Computed values

PET-OMAD-S+D3(BJ) (machine-learned potential) gives Sn substituting for In (site 2 of 2) in In7AlAs8 (I-4m2) (1 in 14) a ΔE_sub of 0.2 eV.
r2SCAN+rVV10 gives Co substituting for Ir in Y4IrIn (F-43m) (1 in 4) a ΔE_sub of 2.2 eV.
PET-OMat-S (machine-learned potential) gives substitutional Co on the Ni site in MgNi2P2 (I4/mmm) (1 out of 10) a ΔE_sub of -0.1 eV.
SOGGA gives Cd substituting for Au in CaPdAu (C2/m) (1 in 12) (remark: doubtful: it includes the strain energy of another functional's geometry) a ΔE_sub of 0.4 eV.